First-principles data

When RP Ba$_{2}$TiO$_{4}$ (stress-free, space group Cmcm, the ideal Ruddlesden-Popper cell's axes a ≤ b, single domain at 0 K and fixed strain) is calculated with r2SCAN+rVV10 with PBEsol's Born charges and ε∞ (remark: this method missed its lab check; functionals disagree over twofold along one direction; functionals give different space groups), the total (electronic + ionic) dielectric constant along a is 98.6, the static dielectric constant along b is 98.6 and the static dielectric constant along c is 19.7.

When Ruddlesden-Popper Sr2HfO4 (stress-free, space group P42/ncm, the ideal Ruddlesden-Popper cell's axes a ≤ b, single domain at 0 K and fixed strain) is calculated with PBEsol, the total (electronic + ionic) dielectric constant along a is 23.6, the static dielectric constant along b is 23.6 and the static dielectric constant along c is 14.7.

When perovskite-type YScO$_{3}$ (stress-free, space group Pnma, pseudocubic axes a ≤ b ≤ c, single domain at 0 K and fixed strain) is calculated with PBEsol, the total (electronic + ionic) dielectric constant along a is 23.9, the static dielectric constant along b is 23.9 and the static dielectric constant along c is 34.3.

We ran r2SCAN+rVV10 with its own Born charges and ε∞ on SrTiO$_{3}$ (perovskite, 4 f.u.) with La-for-Sr substitution (×2) and Sr vacancy (×1) (lowest arrangement found, stress-free, space group Amm2, pseudocubic axes a ≤ b ≤ c, single domain at 0 K and fixed strain) (remark: this method missed its lab check; a very soft mode makes the permittivity uncertain along one axis; the cell is polar, so this may be a frozen ferroelectric's response; omits the quantum motion that keeps real SrTiO3 non-polar) and found that its total (electronic + ionic) dielectric constant along a is 355, its static dielectric constant along b is 113 and its static dielectric constant along c is 134.

We ran PBEsol on perovskite-type NdGaO$_{3}$ (stress-free, space group Pnma, pseudocubic axes a ≤ b ≤ c, single domain at 0 K and fixed strain) and found that its total (electronic + ionic) dielectric constant along a is 20.0, its static dielectric constant along b is 20.9 and its static dielectric constant along c is 20.9.

When perovskite-type AgTaO$_{3}$ (stress-free, space group R-3c, pseudocubic axes a ≤ b ≤ c, single domain at 0 K and fixed strain) is calculated with PBEsol (remark: the same calculation in r2SCAN+rVV10 missed its lab check; the soft mode is very sensitive to the pseudopotentials), the total (electronic + ionic) dielectric constant along a is 346, the static dielectric constant along b is 346 and the static dielectric constant along c is 356.

We ran r2SCAN+rVV10 with its own Born charges and ε∞ on In-substituted rutile TiO$_{2}$ with interstitial hydrogen (8-f.u. supercell, 1 In_Ti, 1 H_i) (lowest arrangement found, stress-free, space group P1, the ideal rutile cell's axes a ≤ b, single domain at 0 K and fixed strain) (remark: this method missed its lab check; undoped rutile TiO2 comes out much too soft) and found that its total (electronic + ionic) dielectric constant along a is 83.3, its static dielectric constant along b is 78.3 and its static dielectric constant along c is 71.3.

When perovskite-type NdScO$_{3}$ (stress-free, space group Pnma, pseudocubic axes a ≤ b ≤ c, single domain at 0 K and fixed strain) is calculated with r2SCAN+rVV10 with PBEsol's Born charges and ε∞, the total (electronic + ionic) dielectric constant along a is 23.9, the static dielectric constant along b is 24.0 and the static dielectric constant along c is 24.0.

When SrTiO$_{3}$ (perovskite, 4 f.u. cell, 1 La in place of Sr, 1 Al in place of Ti) (lowest arrangement found, (111) film at -2% biaxial strain, space group P1, pseudocubic axes a ≤ b ≤ c, single domain at 0 K and fixed strain) is calculated with r2SCAN+rVV10 with its own Born charges and ε∞ (remark: this method missed its lab check; for one orientation of the dopants; the cell is polar, so this may be a frozen ferroelectric's response; omits the quantum motion that keeps real SrTiO3 non-polar), the total (electronic + ionic) dielectric constant along a is 56.7, the static dielectric constant along b is 86.6 and the static dielectric constant along c is 43.4.

We ran r2SCAN+rVV10 with its own Born charges and ε∞ on a rutile (001) TiO$_{2}$/HfO$_{2}$ SL (1 and 1 cation planes in turn, stress-free, space group Cmm2, the ideal rutile cell's axes a ≤ b, single domain at 0 K and fixed strain) (remark: this method missed its lab check; the cell is polar, so this may be a frozen ferroelectric's response; undoped rutile TiO2 comes out much too soft) and found that its total (electronic + ionic) dielectric constant along a is 34.6, its static dielectric constant along b is 34.6 and its static dielectric constant along c is 28.6.

When perovskite-type PbSnO$_{3}$ (stress-free, space group R3c, pseudocubic axes a ≤ b ≤ c, single domain at 0 K and fixed strain) is calculated with r2SCAN+rVV10 with PBEsol's Born charges and ε∞ (remark: not checked against measurements; the cell is polar, so this may be a frozen ferroelectric's response), the total (electronic + ionic) dielectric constant along a is 66.2, the static dielectric constant along b is 65.8 and the static dielectric constant along c is 65.8.

We ran LDA on perovskite-type CaZrO$_{3}$ (stress-free, space group Pnma, pseudocubic axes a ≤ b ≤ c, single domain at 0 K and fixed strain) and found that its total (electronic + ionic) dielectric constant along a is 52.5, its static dielectric constant along b is 28.1 and its static dielectric constant along c is 28.1.

When perovskite-type SrTiO$_{3}$ ((111) film at +3% biaxial strain, space group Cc, pseudocubic axes a ≤ b ≤ c, single domain at 0 K and fixed strain) is calculated with r2SCAN+rVV10 with its own Born charges and ε∞ (remark: this method missed its lab check; the cell is polar, so this may be a frozen ferroelectric's response; omits the quantum motion that keeps real SrTiO3 non-polar), the total (electronic + ionic) dielectric constant along a is 57.2, the static dielectric constant along b is 100 and the static dielectric constant along c is 102.

When perovskite-type PbTiO$_{3}$ (stress-free, space group P4mm, pseudocubic axes a ≤ b ≤ c, single domain at 0 K and fixed strain) is calculated with r2SCAN+rVV10 with PBEsol's Born charges and ε∞ (remark: this method missed its lab check; functionals give different forms of the perovskite cell; the cell is polar, so this may be a frozen ferroelectric's response), the total (electronic + ionic) dielectric constant along a is 90.9, the static dielectric constant along b is 90.9 and the static dielectric constant along c is 23.5.